Calculations on the 90° Shockley partial dislocation in cubic GaP (F4̄3m, no. 216) (Burgers vector 1/6⟨112⟩, line along ⟨110⟩, glide plane (111), core structure: glide set, with the single-period reconstruction, dipole array with cores 19 Å apart) with DFT-r2SCAN (remark: not checked against measurements; the cell has little or no gap, so it may not be converged) yield a shortest Ga-P bond length at the Ga core of 2.31 angstrom, a d_max(Ga–P) at the Ga core of 2.48 angstrom and a homonuclear Ga-Ga bond length, Ga core of 2.50 angstrom.